crystal	space group	case	functional	remark	result
Hg₂CdZnTe₄	No. 121	-	r²SCAN+rVV10	-	enthalpy of formation -0.34 eV atom⁻¹
NdSmO₃	No. 148	-	HSE06+D3	-	enthalpy of formation -3.54 eV atom⁻¹
Y3N2F2	Cmcm	-	r²SCAN+D4, for the best-conducting or the mean polarisation	above a zero of ε1 at 1.29 eV that is too damped to count	lowest plasmon energy (best-conducting or mean polarization) 11.61 eV
CsSr₂Bi	No. 166	-	r²SCAN+rVV10	-	density ρ 3.34 g/cm3; crystal binding energy relative to isolated atoms 2.33 eV atom⁻¹; D(E_F) 0.599 per eV per atom
NiMoN₂	No. 194	compare: mixture	DFT (PBEsol)	-	PBEsol equilibrium volume 9.05 Å³ per atom; PBEsol formation energy -0.283 eV atom⁻¹; largest atomic magnetic moment calculated with the PBEsol functional 0.22 Bohr magnetons
Co₂Al₉	No. 14	-	time-dependent r²SCAN	-	TDDFT principal electron energy-loss peak position 16.9 eV
(OF₂)(SF₆)	No. 2	-	r²SCAN+rVV10	-	density ρ 2.63 g/cm3; decomposition energy (negative if stable) 30 meV per atom; crystal binding energy relative to isolated atoms 2.68 eV atom⁻¹
LiNiPdSb	No. 129	-	DFT (PBEsol)	-	density ρ 8.63 g/cm3; D(E_F) 0.46 per eV per atom
MoO₃ (molybdic oxide)	No. 146	temperature: 900, bands: hse06, carriers: electrons, doping: 19	phonons at Γ and the response to a field (r²SCAN)	-	total (electronic + ionic) dielectric constant passed to AMSET 14.9; effective polar optical phonon energy 79 meV
Ba₂FeSbO₆(100) surface	No. 225	-	r²SCAN+U	-	surface energy γ 1.20 J/m²
Ni9O14	P-1	-	r²SCAN+U	-	Λ_50 (r2SCAN+U phonon BTE, 300 K) 85.4 nm; relative weight of four-phonon processes in the scattering of heat-conducting phonons at 300 K (r2SCAN+U Boltzmann transport) 3.2 %
Cu₁₂Al₄Ge₃SiS₂₀	No. 1	-	DFT (r2SCAN)	-	density ρ 4.02 g/cm3; decomposition energy (negative if stable) 25 meV per atom; crystal binding energy relative to isolated atoms 4.04 eV atom⁻¹
FeN	F-43m	j: 1.2, double counting: fixed, bands: r2scan, kelvin: 600, wavelength: 5000	r²SCAN+DMFT at 600 K with J = 1.2 eV, no U on the anions and a fixed double counting	as a metal, which may be false	energy gap of the paramagnetic phase in the DMFT optical-response calculation 0.0 eV; 5000 nm optical reflectivity within DMFT 87 %; absorption coefficient at a wavelength of 5000 nm from dynamical mean-field theory 33.2 per μm; ∫σ_DMFT(ω)dω/∫σ_band(ω)dω for ħω below 0.5 eV 90 %; α_sol (flat metal surface, DMFT) 34 %; daylight transmittance of a 10 nm film of the metal from dynamical mean-field theory 26 %
BaCa₂Cd₆P₆	No. 162	-	DFT (r2SCAN)	-	enthalpy of formation -0.71 eV atom⁻¹
LaNiO₃	No. 167	-	DFT (r2SCAN)	-	maximum atomic magnetic moment μ_max 0.98 Bohr magnetons; saturation magnetisation μ_0M_s 0.21 T; unsigned degree of spin polarisation at E_F 100 %; E(lowest non-FM order) − E(FM) 13 meV per magnetic atom
Cs₂VSbO₆	No. 62	temperature: 900, bands: hse06, carriers: electrons, doping: 19	AMSET without the carriers' screening of phonons (r²SCAN's bands fitted to HSE06's, with spin-orbit coupling)	-	electron mobility at 900 K (AMSET) 1 cm2/V·s; electron mobility μ_e at 900 K along the second-highest-mobility axis (AMSET) 0.0 cm2/V·s; ratio of POP to total scattering rate for electrons in the pristine crystal at T = 900 K 93 %; electron POP scattering rate at 900 K (undoped crystal) 1668.6 per ps; μ_e (n = 10¹⁹ cm⁻³, 900 K, AMSET) 1 cm2/V·s; AMSET n-type conductivity at 900 K for n = 10¹⁹ cm⁻³ 1 S/cm